First-principles data

We ran ωB97M-V//ωB97X-D3(BJ) on the gas-phase dissociation GaMe2(OtBu)⁺ → GaMe(OtBu) + CH3⁺ (remark: not checked against measurements) and found that its dissociation energy at 0 K is 4.41 eV.
When the gas-phase dissociative electron attachment e⁻ + Hf(NH2)2(NMe2) → Hf(NH2)(NMe2)⁻ + NH2 is calculated with r²SCAN-D4//ωB97X-D3(BJ) (remark: not checked against measurements), the thermochemical threshold energy at 0 K is 4.23 eV.
When copper interstitial in amorphous La2Si2O7 (charge +2, Fermi level at the gap centre, ⟨lowest-energy site⟩ averaged over the simulation cells) is calculated with HSE06 on r²SCAN geometries (remark: not checked against measurements; a learned potential made the glass), the solution energy (against a free Cu atom) is -2.07 eV.
When the recoil ejection of F from the surface of H-passivated Si0.5Ge0.5(100)-2×1 (one H on every dimer atom) after an uptake of 0.8 HF/nm² (F atom 0.76 Å below the topmost atom, with 1 F-Si bond to the surface, recoil along the outward surface normal, 1.22 nm² cell, 0 K) is calculated with RPBE on r²SCAN geometries (remark: not checked against measurements), the frozen-atom removal energy (to take neutral F far away with every atom frozen) is 5.71 eV.
When an O atom (neighbours Zn at 1.90 Å (which has 4 O), Zn at 1.91 Å (4 O), Zn at 1.93 Å (3 O); 3.62 Å from the defect) at an O vacancy holding one H (charge -1; as H on metal; the missing O was bonded to 1 In and 3 Zn; nearest metals In at 1.9 Å, Zn at 1.9 Å, Zn at 2.3 Å, Zn at 2.4 Å and Zn at 3.6 Å) in a-In-Zn-O (cation ratio In:Zn = 1:2) is calculated with LAK on r²SCAN geometries (remark: such values missed their lab check; a learned potential made the glass; it may ionize in a larger cell; metals trap two of the electrons, and in HSE06 such forms are almost never as stable as charge +1), the quadrupole coupling C_Q of ¹⁷O is 4.64 MHz and the field-gradient asymmetry η is 0.41.
When near-interface O vacancy in HfO2/Si(001) (2.6 Å into the amorphous HfO2 from interface 2, the lower (001) face of Si against HfO2, at a site bonded to 3 Hf, Fermi level at the VBM of Si, against O2 molecules) is calculated with HISS (remark: one site in one model; a lower structure may be missing; not checked against measurements), the formation energy (charge +2) is 3.25 eV.
When O⁻ formation from gaseous RuOF2 by electron-induced ion-pair dissociation, leaving RuF2⁺ is calculated with CCSD(T)//ωB97X-D3(BJ) (remark: not checked against measurements; some of this molecule's thresholds have a large triples correction), the thermochemical threshold energy at 0 K is 13.37 eV.
We ran r²SCAN + Landauer transport on C-doped Σ5 (210)[001] symmetric tilt grain boundary in fcc Rh (interstitial, 3.1 solute atoms/nm²) (remark: this method missed its lab check on pure metals' clean boundaries; may not be converged) and found that its specific resistance added to the clean boundary's is 0.067 fΩ m², its specific resistance is 0.376 fΩ m², its mean electron reflection probability is 47.0 % and its Landauer conductance per area is 1.249 ×10¹⁵ S/m².
When an ordered monolayer of the amine C4H11N (R-NH2 → RNH2*, R = butyl) on adsorbate-free α-Al2O3(0001) (3.41 × 10¹⁴ molecules/cm², 2 per cell) is calculated with rev-vdW-DF2 (remark: not checked against measurements), the reaction energy per molecule (from the uncoated surface and the gas, negative if favourable) is -2.04 eV and the reaction energy per area (from the uncoated surface and the gas, negative if favourable) is -6.9 eV/nm².
We ran r²SCAN+rVV10 on the band of the twist of GeH2 bonded to Ge and Si (one mode per cell) at the reacting site after the step Ge2H6(g) → Ge2H5* + H* (at neighbouring atoms of two dimers in one row (bare Si and bare Si)) on bare Si(001)-2×1 (cell area 2.4 nm²) (remark: not checked against measurements; this method's intensities are noisy on Si and Ge, and weak ones by twofold or more; the product may have lower forms) and found that its infrared intensity (per cell, field normal to the surface) is 0.9 km/mol.
When an In atom (bonded to 6 O; 2.71 Å from the defect) at interstitial H (charge -1; as a hydroxyl; nearest metals Ga at 2.4 Å, In at 2.7 Å, In at 2.8 Å, In at 2.8 Å and In at 3.2 Å) in a-In-Ga-O (cation ratio In:Ga = 2:1) is calculated with HSE06 on r²SCAN geometries (remark: such values missed their lab check, which had only other elements; a learned potential made the glass; it may ionize in a larger cell; metals trap two of the electrons, and in HSE06 such forms are almost never as stable as charge +1), the quadrupole coupling C_Q of ¹¹⁵In is 208 MHz.
When substitutional Ru at a top-layer Si site of the Si-terminated tetragonal WSi2(112) surface (structural relaxation displaces ruthenium from the site) is calculated with rev-vdW-DF2, the height of Ru above the clean surface's top atoms is -0.45 Å, the displacement of Ru from the lattice site is 1.00 Å, the distance from Ru to the nearest Si is 2.27 Å, the distance from Ru to the nearest W is 2.61 Å, the Bader charge of Ru is -1.03 e and the largest displacement of a host atom is 0.51 Å.
When an N atom (bonded to 2 C and Si, and to Hf of the surface) of intact adsorbed trimethyl(pyrrolidino)silane on hydroxylated m-HfO2(-111) with terminal and bridging OH coverages of 2.3 and 2.3 nm⁻² (coverage = 0.76/nm2) is calculated with r²SCAN ΔSCF on r²SCAN+rVV10 geometries (remark: its lab check passed, but had no case like this), the core-level N 1s binding energy (from the vacuum level of the adsorbate-free surface, calibrated to one measured line) is 403.92 eV.
When the model's 6 O atoms bonded to one Al and one Ge in the amorphous Al2O3 in a stack of Ge(001)–Al2O3 interface is calculated with PBEsol on HSE06 geometries (remark: atoms' shifts narrowly missed their lab check; one small model of the interface), the mean initial-state O 1s binding-energy shift (relative to the mean line inside the amorphous Al2O3) is 0.18 eV, the lowest initial-state O 1s binding-energy shift (relative to the mean line inside the amorphous Al2O3) is -0.21 eV and the highest initial-state O 1s binding-energy shift (relative to the mean line inside the amorphous Al2O3) is 0.61 eV.
We ran RPBE//rev-vdW-DF2 on SiI2OH(a) → SiIOH(a) + I(a) on the Si-terminated (110) face of Mo3Si and found that its activation barrier from the adsorbed reactant is 0.18 eV.
When elemental gallium [Cmcm] (r2SCAN cell and atomic positions, with b > c > a) is calculated with HSE06 + Boltzmann transport with a constant relaxation time (remark: the same calculation in r2SCAN missed its lab check on Hall coefficients for a constant mean free path; the lattice has imaginary phonons at 295 K in one or more functionals; the mean Hall coefficient's sign depends on the scattering that is assumed), the ordinary weak-field Hall coefficient at 295 K (negative if electron-like) (field along a) is 0.018 ×10⁻¹⁰ m³/C, the ordinary weak-field Hall coefficient at 295 K (negative if electron-like) (field along b) is 0.204 ×10⁻¹⁰ m³/C, the ordinary weak-field Hall coefficient at 295 K (negative if electron-like) (field along c) is 0.037 ×10⁻¹⁰ m³/C and the ordinary weak-field Hall coefficient at 295 K (negative if electron-like) (averaged over directions) is 0.086 ×10⁻¹⁰ m³/C.
We ran DD-RSH-CAM on a tin atom occupying a lithium lattice site (Sn_Li) in rhombohedral lithium metaniobate [R3c] (remark: a charge may not be stable) and found that its transition level above valence band (+3/+2) is 4.91 eV, its transition level below conduction band (+3/+2) is 1.38 eV, its transition level above valence band (+2/+1) is 5.04 eV and its transition level below conduction band (+2/+1) is 1.25 eV.
We ran GGA-PBEsol on aluminium nitride [P63mc] (hexagonal wurtzite, tensile loading parallel to [0001], cell otherwise free to deform) (remark: not checked against measurements) and found that its engineering tensile strain at the peak stress is 16.4 %.
When the reaction Hacac → acac* + H* (by O-H scission; Hacac = acetylacetone (enol)) on Cu2O(100) with 5.6 bridging OH per nm² (a model of copper's native oxide) (1.43 nm² cell, gas at 10 Pa) is calculated with transition-state theory on HSE06-D3(BJ)//r²SCAN+rVV10 (remark: r2SCAN+rVV10 missed its lab check on sticking probabilities; with estimated vibrations), the log10 of the rate constant of the reaction from the adsorbed state in s⁻¹ (250 °C) is 3.1.
We ran r²SCAN on r²SCAN+rVV10 geometries on a surface Ir atom (bonded to 9 Ir, and to Cl of the adsorbate; level with the adsorbate-free surface's top heavy atom; one of 4 alike) beside the adsorbed product of the step BCl3 → BCl2* + Cl* on bare Ir(111) (coverage 0.98 per nm²) (remark: the product may have lower forms) and found that its Bader charge of Ir (ground state) is 0.05 e, its Bader charge of Ir (with the core hole, counting its charge) is -0.10 e and its range of the initial-state Ir 4f7/2 shifts over the like atoms (highest less lowest) is 0.14 eV.
When the gas-phase dissociation Ti(allyl)Cl3⁻ → TiCl3⁻ + allyl is calculated with ωB97M-V//ωB97X-D3(BJ) (remark: not checked against measurements), the dissociation energy at 0 K is 2.10 eV.
We ran ωB97M-V//PBE0-D3(BJ) on gaseous RhF3 and found that its ground-state spin multiplicity is 3.
We ran transition-state theory on r²SCAN+rVV10 on the reaction Si-CH3 + NH3 → Si-NH2 + CH4 of one molecule with one Si-CH3 bond in Si22C22O33H66 supercell representing low-k OSG (SiCOH) with one terminal methyl per Si (one representative site, d(Si–C) = 1.85 Å, attacked Si bound to 3 O + 1 C, leaving C to 3 H + 1 Si, ∠Si–C–X = 110°, 111°, 112°) (remark: not checked against measurements; the glass is a bond-switching model; may be several orders of magnitude too high; no tunnelling or back reaction) and found that its log10 of the rate constant in s⁻¹ (once the molecule is beside the bond, 25 °C) is -21.4 and its log10 of the rate per bond in s⁻¹ (in equilibrium with the gas at 1 bar, 25 °C) is -31.7.
When interstitial hydrogen at the Σ3 (112)[1-10] symmetric tilt grain boundary in NiAl with the CsCl structure (solute coverage 1.24 atoms/nm²) is calculated with r²SCAN, the shortest H-Ni distance is 1.57 Å and the expansion normal to the boundary, relative to the clean one is 0.01 Å.